nitrogen substituting for oxygen near the interface of amorphous HfO2 on amorphous InGa3Zn2O8 (1.9 Å from interface 1 in a-HfO2, coordinated by 3 Hf and 1 Zn) was studied in DFT-HSE06 (remark: one site in one model; one charge is only metastable; includes a wider rearrangement of the stack; this method missed its lab check; includes rebonding), where its Franck–Condon (vertical) transition level from charge 0 to +1, above Ev of a-InGa3Zn2O8 equals 0.51 eV, its Franck-Condon shift in the final state of the 0 → +1 charge transition equals 2.70 eV and its mass-weighted displacement ΔQ between charge states +1 and 0 equals 21.0 amu^½ Å.
Within DFT-HSE06, Mg on Ga's site near the interface of amorphous Al2O3 on amorphous InGa3Zn2O8 (0.3 Å into the amorphous InGa3Zn2O8 from interface 1, at a site bonded to 4 O) (remark: one site in one model; this method missed its lab check; includes rebonding) is found to have a Franck–Condon (vertical) transition level from charge 0 to -1, above Ev of a-InGa3Zn2O8 of 2.86 eV, a Franck-Condon shift in the final state of the 0 → -1 charge transition of 1.72 eV and a mass-weighted displacement ΔQ between charge states 0 and -1 of 5.2 amu^½ Å.